compound	space group	system	expt.	method	remark	net magnetic moment [μB/atom]
Ba1 Mn1 Na2 O8 P2	#164	-	-	hybrid DFT (HSE06)	-	0.36
NbMnIn	P63/mmc	-	-	DFT (PBEsol)	-	0.78
Ir4 Ni1 Pt1	#6	-	-	DFT (r2SCAN)	-	0.37
Ni7 Rh1	#225	(001)-plane biaxial strain: -2.4%	-	WC	-	0.62
Mo2 Pd2 Se10 V1	#164	-	-	hybrid DFT (HSE06)	-	0.08
Pr1 Rh1 Si1	#129	-	-	DFT (r2SCAN)	doubtful: the cell isn't fully relaxed	0.83
Mo2 Nb1 Se4 Te2	#187	+1.6% strain along [11-20], no Poisson relaxation	-	TM	-	0.06
Co3 Ga1 Ru2	#65	-	-	DFT (r2SCAN)	-	0.79
rubidium hexafluoroiridate(V)	#166	constrained to the KIrF6 lattice	-	DFT (LDA)	-	0.25
CuAu-I-type PtMn	-	-	-	DFT (r2SCAN)	-	0.00
Gd2 In1 Zn2	#127	-	-	hybrid DFT (HSE06)	-	3.06
Fe2 Pu1 Si2	#139	-	-	DFT (PBEsol)	not the ground state	0.00
Co1 Pt2 Zn1	#99	constrained to the CoNi2Zn lattice	-	DFT (r2SCAN)	-	0.45
Co1 Pt1	#166	pressurized to 9 GPa	Co1 Pt1 (CuAu type, P4/mmm) at ambient pressure: saturation moment per atom 1 μB (0 K, ordered state)	DFT (PBEsol)	-	1.03
Fe3 W1	#123	-	-	TPSS	-	1.54
F6 Li1 Rb1 Rh1	#149	-	-	DFT (PBEsol)	-	0.11
Cr1 I3 Rb1	#12	magnetic ordering: ferromagnetic	-	DFT (r2SCAN)	-	0.80
Cr1 Pd5 Te1	#123	pressurized to 16 GPa	-	DFT (r2SCAN)	-	0.00
europium hydride chloride	#129	ε_[110] = -1%, uniaxial	-	PBEsol+U	-	2.33
Co3 Ge1 O4	#121	-	-	hybrid DFT (HSE06)	-	0.92
Co1 Fe1 Pd1 Pt1	#47	-	-	PBEsol+SOC	-	1.35
Co3 Fe1 Pd1	#2	P-1 atomic arrangement with 62% mixed pairs	-	HSE12	-	1.88
F6 Ga1 In1 Mn1	#149	-	-	B3LYP	-	0.56
Co1 Mn3 Ni4	#123	(001)-plane biaxial strain: +1.5%	-	DFT (r2SCAN)	-	1.90